- TaInSr2O6 (10-1) (space group P21/c), top layer O, then O and O: r2SCAN meta-GGA position of filled surface states above the valence band edge 0.81 eV, energy separation of unfilled surface states below the conduction-band bottom 0.95 eV, average surface stress (fxx + fyy)/2 (positive in tension) 1.2 N/m